First-principles data

| Crystal | Case | Theory | Remark | Result |
|---|---|---|---|---|
| unsupported (110) nanosheet comprising 6 cationic layers of t-ZrO2 (P42/nmc) | indexed on a 3.6 × 3.6 × 5.2 Å cell, with 3 H2O taken up on each face per 26 Å² cell | HSE06 on r2SCAN+rVV10 geometries | this method missed its lab check; some molecules are loosely bound and turn easily; sensitive to the arrangement of H; the k-mesh can miss a band edge | bulk-referenced ionization potential (average of the two surfaces) 6.92 eV |
| slab model of the orthorhombic Pca21 Hf0.5Zr0.5O2 (011) surface (free-standing, 6 cation layers) | polar axis c, Hf and Zr in alternate planes, with 1 × (OH⁻ added on the positive face and H⁺ added on the negative face) per 37 Å² cell | one-shot HSE06 on r2SCAN+rVV10 orbitals and geometries | not checked against measurements; sensitive to the arrangement of H; the k-mesh can miss a band edge | ionization energy I at the face with positive polarization charge 7.58 eV; ionization potential (IP) of the negative polar face 6.48 eV; electron affinity (positive polarization face) 2.50 eV; E_vac − E_CBM at the negative polar face 1.40 eV; calculated bandgap energy (counting any surface states) 5.08 eV |
| slab model of the orthorhombic Pca21 HfO2 (101) surface (free-standing, 8 cation layers) | polar axis c, with 1 × (F⁻ added on the positive face and O replaced by F on the negative face) per 36 Å² cell | HSE06 on r2SCAN+rVV10 geometries | this method missed its lab check; the k-mesh can miss a band edge | bulk-referenced ionization potential of the positively polarized surface 7.83 eV; ionisation energy I from bulk E_v at the surface with negative bound charge 8.41 eV |